With LAK with a full core hole on r²SCAN geometries, we obtain for an O atom (neighbours Ga at 1.88 Å (which has 4 O), Ga at 1.90 Å (4 O), In at 2.24 Å (5 O), Zn at 2.45 Å (5 O)) in a-InGaZnO4 (cooling rate 3 K/ps) (non-defective cell, melt-quench realization 1, spectrum broadened by 1 eV, photon energies calibrated using the experimental ZnO peak) (remark: such values missed their lab check; a learned potential made the glass) an O K-edge absorption threshold (taken at a cross-section of 0.25 Mb) of 532.39 eV, a center of mass of the O K-edge XAS spectrum between 528 and 548 eV of 538.62 eV, an E_peak (O K-edge XAS, peak 1 of 2) of 533.9 eV and a photon energy of O K-edge absorption peak 2 of 2 of 542.6 eV.